Simulation summary

compound & symmetry & case & functional & remark & result & experimental value \\
\hline
HfSi2O6 & C222, No. 21 & at the lattice parameters of GeSi2O6 & HSE06@PBE & - & calculated direct band gap 6.587 eV & - \\
Bi4Se3Te3 & - & atomically thin sheet & revTPSS & - & directional harmonic mean hole mass ⟨1/mh*⟩⁻¹ 0.650 mₑ & - \\
Sn2S3Se & - & atomically thin sheet, both in-plane lattice constants changed by +3% & DFT (PBEsol) & doubtful & electron affinity χ 5.32 eV & - \\
alpha-PbO2-type ZnF2 & - & - & DFT (LDA) & - & calculated bandgap energy 3.36 eV & ZnF2 (P42/mnm): band gap = 7.0 eV \\
GeSiCSn & Pmm2, No. 25 & at a pressure of 8 GPa & DFT (PBE) & - & DOS within ~0.2 eV of EF 0.250 states/eV per atom; Fermi velocity averaged over the Fermi surface 8.667 10⁵ m/s & - \\
HfZrO4 & Cmmm, No. 65 & at a pressure of 8 GPa & DFT (PBEsol) & without LO-TO splitting & highest optical phonon frequency at Γ 825 cm^-1 & - \\
BaSrTi2O6 & Cm, No. 8 & under biaxial strain of -3% in the (001) plane & rigid-ion Morse (force field) & doubtful & V/N 12.1 Å3/atom & - \\
BiSb3Te6 & Pm & -3% uniaxial strain along [010] & PBE+D3(BJ) & - & V/N 31.7 Å3/atom & - \\